{"formula": "V2NbMoSi4", "sg": "Pmm2", "xc": "hybrid DFT (HSE06)", "V/N [Å3/atom]": 14.0}
{"formula": "rhombohedral Au₃SbSeTe₃", "sg": "R3m", "xc": "DFT-PBEsol", "enthalpy of formation [eV per atom]": 0.03}